Computed values

We ran r2SCAN meta-GGA on CaLa2O (R-3m) (no spin) and found that its volume is 30.1 Å³/atom.
We ran r2SCAN meta-GGA on Sc3Ir4Zn (P4/mmm) and found that its formation energy is -0.92 eV/atom.
When CdGa2GeN4 (I-42m) is calculated with AFQMC on cohesion (with the RPA's size correction), the cohesive energy by AFQMC is 4.157 eV per atom and the share of the cohesive energy that comes from correlation is 51 %.
When Ce2Mn3Cu9As7 (P-6) is calculated with r2SCAN+DMFT at 600 K with a fixed double counting and no 4f levels on trivalent Ce, paramagnetic, the paramagnet's gap by DMFT is 0.0 eV, the instantaneous local moment by DMFT is 3.99 μB and the lasting local moment by DMFT is 3.90 μB.
When chalcopyrite CdSiSb2 is calculated with HSE06+D3, the volume is 28.8 Å³/atom.
We ran r2SCAN meta-GGA on Sr2Mg3H10(11-1) surface (C2/m) and found that its surface energy is 0.60 J/m2.
When Li4SrP2(10-11) surface (R-3m) is calculated with r2SCAN meta-GGA, the surface energy is 0.61 J/m2.
When MnFeSi2(100) surface (P21) is calculated with r2SCAN meta-GGA, the work function is 4.51 eV.
When full-Heusler Fe2VGa is calculated with r2SCAN meta-GGA, the volume is 12.2 Å³/atom.
When YInS3(121) surface (Pnma) is calculated with r2SCAN meta-GGA, the surface energy is 0.54 J/m2.
When ilmenite-type CuVO3 (R-3) is calculated with r2SCAN+U, the density is 5.35 g/cm³ and the energy above competing phases is 15 meV/atom.
We ran DD-RSH-CAM with spin-orbit coupling on Cd2Zn2TeSe3 (C2) and found that its calculated excess of the least direct gap over the band gap by DD-RSH-CAM is 0.00 eV.
We ran r2SCAN meta-GGA on FeSi-type RuGe and found that its density is 10.09 g/cm³, its energy above competing phases is 7 meV/atom and its cohesive energy is 5.35 eV/atom.
We ran DFT (PBEsol) on MnFe2B4 (Immm) and found that its density is 6.63 g/cm³, its energy above competing phases is 45 meV/atom and its states at Fermi level is 0.46 per eV per atom.
We ran HSE06 hybrid DFT on InGa2AlO6 (C2/c) and found that its calculated least direct gap is 3.88 eV.
We ran r2SCAN meta-GGA on Ti3CuGa2 (Cmmm) and found that its density is 6.31 g/cm³, its energy above competing phases is 23 meV/atom, its cohesive energy is 4.34 eV/atom and its states at Fermi level is 0.44 per eV per atom.
We ran r2SCAN meta-GGA on ErMnSi (Pnma) and found that its volume is 18.5 Å³/atom.
When Hf2CSb (P63/mmc) is calculated with HSE06 with spin-orbit coupling, the narrowing of HSE06's band gap by spin-orbit coupling is 0.00 eV and the band gap by HSE06 without spin-orbit coupling is 0.00 eV.
When calcium nickel nitride (P42/mmc) is calculated with r2SCAN meta-GGA, the density is 4.28 g/cm³ and the cohesive energy is 4.60 eV/atom.
When Ca2FePdO6 (P21/c) is calculated with r2SCAN meta-GGA, the volume is 11.0 Å³/atom.
We ran r2SCAN meta-GGA on Fe4Al3 (I4/mmm) and found that its magnetic moment is 0.00 μB/atom.
We ran r2SCAN meta-GGA on La2Co3 (Cmce) and found that its bulk modulus is 64 GPa.
We ran r2SCAN meta-GGA on HfWO4 (C2/m) and found that its volume is 11.5 Å³/atom.
When RhSbAs (P21/c) is calculated with r2SCANh, the calculated band gap is 0.75 eV. In the lab, RhSbAs (P21/c) shows a band gap of 0.4 eV (ceramic, 300 to 500 K, approximate thermal gap, sintered sample, resistivity vs temperature).
We ran r2SCAN+U on hafnium titanate (P-1) and found that its density is 7.39 g/cm³ and its energy above competing phases is 17 meV/atom. Measurements on HfTiO4 (Pbcn) find a density of 7.21 g/cm³.
We ran HSE06 hybrid DFT on InGaSeS2 (R3m) and found that its calculated band gap is 0.95 eV.
We ran r2SCAN+U on V3MoO6 (R3) and found that its shear modulus is 62.3 GPa and its Young's modulus is 170 GPa.
When Ni2ScSbO6 (R3) is calculated with r2SCAN meta-GGA, the calculated least direct gap is 2.74 eV.
We ran r2SCAN meta-GGA on Na2W2O7 (Cmc21) and found that its calculated band gap is 2.61 eV.
When BaCd2O3(100) surface (Pmmn) is calculated with r2SCAN+rVV10, the surface energy is 0.89 J/m2.
When CaBeAsF (P4/nmm) is calculated with r2SCAN meta-GGA, the formation energy is -2.08 eV/atom.
When LuWO4 (P-1) is calculated with r2SCAN+U, the shear modulus is 67 GPa and the Young's modulus is 177 GPa.